At the PBEsol level, Co2PdPt4 (I4mm) (on the lattice of Co2PdNi4) shows a mean nearest-neighbor separation of 2.434 angstrom and a ⟨dNN⟩ (Pt site, 12-fold coordination) of 2.534 angstrom.
At the PBE+U level, Ba2GdMoO6 (P-1) shows a theoretical band gap on the k-point mesh, which may exceed the true gap (0 if below 0.1 eV) of 1.28 eV.